| crystal | symmetry | case | method | remark | result |
|---|---|---|---|---|---|
| Cu2ZnO2 | P41212 | - | r²SCAN | - | net spin moment 0.00 μB/atom |
| TiRuTeO7 | P2_12_12_1, no. 19 | - | r²SCAN+rVV10 | - | crystal density 5.92 g/cm³; energy above the convex hull of competing phases 10 meV/atom; E_coh 5.19 eV per atom |
| (106) Fe7Co3Al10 surface | P2/m, no. 10 | - | r²SCAN | - | vacuum work function 4.73 eV |
| (010) Co3Si surface | Cmcm, no. 63 | - | GGA-PBEsol | - | E_surf 2.60 J/m2 |
| CdGa2ZrO6 | C2/c, no. 15 | - | r²SCAN | - | mean atomic volume 11.5 Å^3/atom |
| HfMo3O6 | C2/m, no. 12 | - | r²SCAN | - | formation enthalpy -2.29 eV per atom |
| AlV2O4 | Fd-3m, no. 227 | - | r²SCAN | - | net spin moment 0.00 μB/atom |
| (01-15) Fe9Si surface | R-3m, no. 166 | - | r²SCAN | - | E_surf 2.42 J/m2 |
| BaAl2Ge | Cmcm, no. 63 | - | r²SCAN | - | formation enthalpy -0.34 eV per atom |
| HfMoO5 | P4/n | - | r²SCAN+rVV10 | - | net spin moment 0.00 μB/atom |
| Bi2GeS5 | C2/c, no. 15 | - | r²SCAN+rVV10 | - | mean atomic volume 25.3 Å^3/atom |
| ZnBeBPN4 | I-4, no. 82 | - | r²SCAN | - | bulk modulus B0 256 GPa |
| Fr2Nd2MgCdPo6 | P3m1, no. 156 | - | r²SCAN+rVV10 | 4f moments left out | net spin moment 0.00 μB/atom |
| Mo2SeS3 | P3m1, no. 156 | - | r²SCAN+rVV10 | - | mean atomic volume 18.7 Å^3/atom |
| In8P6S3 | Imm2, no. 44 | - | HSE | - | theoretical smallest direct band-gap energy Eg,dir 1.23 eV |
| Ir2MnSn | P4/mmm, no. 123 | - | r²SCAN | - | net spin moment 0.00 μB/atom |
| CuFeSc2O6 | P2/m, no. 10 | - | r²SCAN+U | - | crystal density 4.61 g/cm³; energy above the convex hull of competing phases 34 meV/atom |
| SrCaSc2O5 | C2/m, no. 12 | - | r²SCAN | - | mean atomic volume 12.9 Å^3/atom |
| Zr7C2 | R3m, no. 160 | - | r²SCAN | - | mean atomic volume 19.6 Å^3/atom |
| InTi3N5 | P-1, no. 2 | - | r²SCAN | - | crystal density 5.32 g/cm³; energy above the convex hull of competing phases 86 meV/atom; E_coh 5.75 eV per atom |
| FeB2 | P6_3/mmc, no. 194 | - | r²SCAN | - | shear modulus of elasticity 190 GPa; modulus of elasticity 460 GPa |
| Ti6VTc3O20 | I4_1md, no. 109 | - | r²SCAN+U | - | crystal density 4.97 g/cm³; energy above the convex hull of competing phases 12 meV/atom |
| AgNiF4 | I4_1md, no. 109 | - | r²SCAN | - | net spin moment 0.00 μB/atom |
| HfNb2O7 | Ima2 | - | r²SCAN+rVV10 | - | crystal density 6.47 g/cm³; energy above the convex hull of competing phases 42 meV/atom; E_coh 7.19 eV per atom |
| WNiCu2 | P-3, no. 147 | - | a learned potential, harmonic, on a structure that the potential relaxed and DFT didn't | - | lowest Γ-point optical phonon frequency from a machine-learned potential (negative if imaginary) 12 cm⁻¹; highest Γ-point phonon frequency without LO-TO splitting (machine-learning potential) 337 cm⁻¹; phonon ω_min over cell-doubling q (ML potential, < 0 if imaginary) 5 cm⁻¹; wavenumber of the largest imaginary mode from a machine-learned force field (written as negative, 0 if absent) 0 cm⁻¹; highest phonon frequency from a machine-learned interatomic potential 337 cm⁻¹; average vibrational frequency calculated with a machine-learned force field 174 cm⁻¹ |
| Hf2Cu7 | C2/m, no. 12 | NM calculation | r²SCAN | - | formation enthalpy -0.17 eV per atom |
| cubic SrCuO3 | - | - | r²SCAN | - | bulk modulus B0 150 GPa |
| Pd5Te | C2/m, no. 12 | - | r²SCAN | - | r2SCAN logarithmically averaged phonon energy ħω_log 11.2 meV; λep⟨(ħω)²⟩ with the r²SCAN functional 50 meV² |
| B3NO6 | C2, no. 5 | - | r²SCAN | - | net spin moment 0.00 μB/atom |
| (101) α-NbO2 surface | - | - | r²SCAN | perhaps lowered by a distortion | E_surf 1.29 J/m2 |
| Fe3TiN4 | I-42m, no. 121 | - | GGA-PBEsol | - | crystal density 5.79 g/cm³; energy above the convex hull of competing phases 160 meV/atom; density of states at the Fermi level 0.73 per eV per atom |
| FeRhO3 | R3m, no. 160 | - | r²SCAN+U | - | stabilization energy of the most stable spin configuration found, collinear or not, relative to the trial's own configuration 18.0 meV per magnetic atom; energy lowering due to spin noncollinearity with the structure frozen 23.1 meV per magnetic atom; ∠(Si, Sj) for the closest spins that are neither parallel nor antiparallel 120 °; E(lowest collinear) − E(noncollinear) 18.0 meV per magnetic atom; stabilisation energy of non-coplanar magnetic order with respect to the lowest-energy planar or collinear order 0.0 meV per magnetic atom; energy of the FM state above the lowest magnetic order (collinear or noncollinear) 283 meV per magnetic atom |